Computed values

Within r2SCAN+rVV10, the reaction Mo(CO)6 → Mo(CO)5* + CO* at a full inhibitor layer of pivalic acid (bound by tBuCOOH → C5H9O2* + ½ H2; 3.9 per nm²), less one molecule per cell, on bare TiN(100) (1.78 nm² cell) is found to have a reacting Mo-C distance at the transition state of 2.42 Å and a reacting C-Ti distance at the transition state of 3.30 Å.